When MnSi4P5 (P1, triclinic) is calculated with DFT-r2SCAN, the net moment is 0.0 μB per atom.
We ran DFT-PBEsol on Tc15VZr4MgSc3 (P3m1, trigonal) and found that its shear modulus is 45 GPa and its Young's modulus is 125 GPa.
When CaCrTiP3O12 (R3c, rhombohedral) is calculated with r²SCAN+U, the volume is 13 Å³ per atom.
When ScZnCuTl2Te4 (R3m, rhombohedral) is calculated with DFT-r2SCAN, the energy of formation is -0.7 eV per atom.